First-principles data

Task: estimate the PBEsol result for Cr2Ge2Th in I4/mmm.
Answer: magnetization M 0.00 μB per atom

Q: What does r2SCAN+U give for Cs3Fe3O16Os4 in P-43m?
A: The magnetization M is 0.12 μB per atom.

Task: estimate the r2SCAN+rVV10 result for Ca2S4Sn in I-42d.
Answer: magnetization M 0.00 μB per atom

Task: estimate the r2SCAN result for Al4IrRe in Cmmm.
Answer: magnetization M 0.00 μB per atom

Task: estimate the r2SCAN result for Ag2Pd3S4 in P2_1/c.
Answer: magnetization M 0.00 μB per atom

Task: estimate the r2SCAN+rVV10 result for Cu5GaO3S in Pca2_1.
Answer: magnetization M 0.00 μB per atom

Q: What does r2SCAN+rVV10 give for MgNi4S5 in I4/mmm?
A: The magnetization M is 0.00 μB per atom.

Task: estimate the r2SCAN+U result for CuO6Os2 in P4_2/mnm.
Answer: magnetization M 0.00 μB per atom

Task: estimate the r2SCAN+rVV10 result for CsTlFe2O4 in P1.
Answer: magnetization M 0.00 μB per atom

Task: estimate the r2SCANh result for Cu4ZnS3 in C2.
Answer: magnetization M 0.00 μB per atom

Task: estimate the r2SCAN+rVV10 result for Cr2GeTe3 in P2_1/m (remark: the magnetic order is undecided).
Answer: magnetization M 1.06 μB per atom

Q: What does r2SCAN give for K2MgMn2P2F2 in I4/mmm?
A: The magnetization M is 0.00 μB per atom.